## Pd1 Sm1 Tl1 (#189)
r2SCAN results
E$_f$: -0.73 eV/atom

## Al1 N4 Ti3 (#221)
r2SCAN results
E$_f$: -1.70 eV/atom

## Au1 P1 Sr1 (#194)
PBE results
E$_f$: -0.94 eV/atom

## K3 O8 Sc1 V2 (#164)
r2SCAN results
E$_f$: -2.79 eV/atom

## Ba3 Cu1 O5 Sr1 (#59)
r2SCAN results
E$_f$: -2.44 eV/atom

## La2 Sn1 Te3 (#137)
HSEsol results
E$_f$: -1.53 eV/atom

## Cs1 Hg4 P3 (#123)
r²SCAN+rVV10 results
E$_f$: 0.06 eV/atom

## N6 Re1 Ta1 Y2 (#31)
r2SCAN results
E$_f$: -1.13 eV/atom